Formula & Symmetry & Case & Method & Result \\
\hline
tetragonal ScTe & P4/nmm & - & SCAN+rVV10 & theoretical band gap 0.00 eV \\
tetragonal PdPtTi & P4/nmm & - & r²SCAN & density of states within about 0.2 eV of the Fermi level 0.548 states/eV per atom \\
monoclinic Ga4B2N4AsP & Cm & - & WC & hole mass (harmonic mean over directions) 0.300 m_e \\
tetragonal CoWZrSi2 & I-4m2 & -1.5% (110) biaxial strain & r²SCAN & density of states within about 0.2 eV of the Fermi level 0.577 states/eV per atom; spin polarisation near the Fermi level -18.99 %; largest spin moment on one atom 1.499 μB; energy relative to the unstrained cell 8.312 meV/atom; mean in-plane stress, positive in tension -5.880 GPa \\
tetragonal ZnCu2Ti3 & P4/mmm & - & PBEsol & lowest optical phonon at the zone centre (negative if imaginary) 105.7 cm⁻¹ \\
tetragonal PbCo4Mn3 & I4/mmm & - & PBEsol & net magnetic moment 1.63 μB per atom \\
tetragonal CdSb2 & I4122 & biaxially strained by +1.5% in the (110) plane, cell otherwise fixed & MS2 & density of states within about 0.2 eV of the Fermi level 0.096 states/eV per atom \\
tetragonal CoFeSrSi2 & I-4m2 & - & HSE06 & bulk modulus 80 GPa \\